Compound, Symmetry, System, Method, Remark, Result
HfAuAl intermetallic, #194, "neutral V_Al defect, 36-atom cell, from the pure elements", PET-OMat-S (machine-learned potential), doubtful: the cell's symmetry or starting geometry may have kept it from a lower structure, defect formation enthalpy ΔHf 1.8 eV
yttrium manganese aluminum sulfide (Y₃MnAlS₇), #173, "P_S defect (site 3 of 3), 1 in 14", GGA-PBEsol, "not the ground state; doubtful: the moment doesn't fit the electron count, so bands are partly filled on this k-mesh", net spin magnetic moment per cell 8.5 Bohr magnetons; largest local spin magnetic moment μ_spin 3.617 Bohr magnetons
CaYPt₄Sn₂ intermetallic, #187, "(112̄0) slab, 6.8 Å film", PET-MAD-S 1.6 (machine-learned potential), -, surface energy σ 1.2 J m⁻²
Ta₅Mo intermetallic, #65, "(010) slab, 13.8 Å film", DFT-LDA, doubtful: it includes the strain energy of another functional's geometry, surface energy σ 2.8 J m⁻²
ordered HfS₁.₂Te₀.₈, #156, "Se_S defect (site 2 of 6), 1 in 18", r2SCAN+D3(BJ), -, substitution energy 0.4 eV
scandium bismuth selenide (Sc₂BiSe), #166, -, GGA-PBEsol, -, single-crystal elastic constant C13 59.31 GPa; single-crystal elastic constant C33 119.2 GPa; single-crystal elastic constant C44 60.73 GPa; Hill-averaged Poisson ratio 0.266; longitudinal sound speed in the polycrystalline material 4.374 km/s; transverse wave speed cT in a polycrystalline solid 2.471 km/s
chalcopyrite silver aluminum selenide, #122, -, PET-OMat-S (machine-learned potential), -, bulk modulus B 52 GPa
cobalt rhodium arsenide (CoRhAs₂), #11, -, r2SCAN meta-GGA, -, atomic volume 14 Å3/atom
Co₇Ga intermetallic, #225, "neutral V_Co defect (next to 12 Co), 32-atom cell, Ga-rich", r2SCAN meta-GGA, -, defect formation enthalpy ΔHf 2.0 eV
K₄MgCdSn₂ intermetallic, #187, "(112̄0) slab, 5.2 Å film", r2SCAN meta-GGA, -, valence band maximum below the vacuum level 2.5 eV
InGaAl3P5, P1, "Cd substituting for Al (site 2 of 3), 1 in 12", r2SCAN meta-GGA, -, cell length a 3.921 Å; cell length b 5.606 Å; c-axis length 10.39 Å; ⟨d⟩ from the doped site to its 4 NNs 2.533 Å; per-atom volume change ΔV/V0 0.828 %
Zn₃Be₃SiGe₅As₁₂, #5, -, GGA-PBEsol, -, directionally averaged hole effective mass (harmonic mean) 0.146 m_e; enthalpy of mixing ΔH_mix from the C2 end members BeZnSi₂As₄ and BeZnGe₂As₄ 0.935 meV/atom
NbSi₄C₅, #119, "neutral V_C defect (site 2 of 3), 50-atom cell, from the pure elements", HSE06 hybrid DFT, doubtful: it includes the strain energy of another functional's geometry, defect formation enthalpy ΔHf 4.3 eV
scandium bismuth aluminum oxide (ScBi₂AlO₆), #14, "(010) slab, 11.2 Å film", HISS, -, calculated minimum vertical band gap 4.037 eV
ordered Cd₀.₅Zn₀.₅Se (112̄0), #160, 10.3 Å film, MACE-MPA-0 (machine-learned potential), -, surface energy σ 0.2 J m⁻²
strontium platinum silicide (SrPt₂Si), #180, "(112̄0) slab, 10.3 Å film", HSE12s, -, calculated energy gap 0.0 eV
huntite-type Al₃TmB₄O₁₂, -, "neutral V_B defect (site 1 of 2), 40-atom cell", HISS, -, calculated largest energy gap near the Fermi level 2.892 eV; calculated energy separation between the highest filled and lowest empty states 1.499 eV; net spin magnetic moment per cell 7 Bohr magnetons; largest local spin magnetic moment μ_spin 1.983 Bohr magnetons
FeBiO4, I41md, -, r2SCAN meta-GGA, -, cell length a 6.881 Å; c-axis length 6.239 Å; volumetric mass density 7.392 g cm⁻³; mean NN distance 1.899 Å; shortest interatomic distance d_min 1.819 Å
lanthanum palladium gold phosphide (La₂Pd₃AuP₄), #115, -, r2SCAN meta-GGA, -, cell length a 4.381 Å; c-axis length 9.608 Å
Mn2Au4Pd3, C2/m, -, BLYP, not the ground state; doubtful: it includes the strain energy of another functional's geometry, formation energy -0.1 eV per atom
AlSeCl, #156, -, rev-vdW-DF2, -, atomic volume 26 Å3/atom
SnTiO3, P-1, "Bi substituting for Sn, 1 in 6", r2SCAN+rVV10, -, net spin magnetic moment per cell 1 Bohr magnetons; largest local spin magnetic moment μ_spin 0.417 Bohr magnetons
MgScCu2, Fm-3m, -, GGA-PBEsol, -, single-crystal elastic constant C44 56.63 GPa; Hill-averaged Poisson ratio 0.300; longitudinal sound speed in the polycrystalline material 5.256 km/s; transverse wave speed cT in a polycrystalline solid 2.809 km/s; Debye characteristic temperature from elastic data 373.3 K
V₂MoIr intermetallic, #225, -, DFT-LDA, -, DOS near EF (about ±0.4 eV) 1.180 states/eV per atom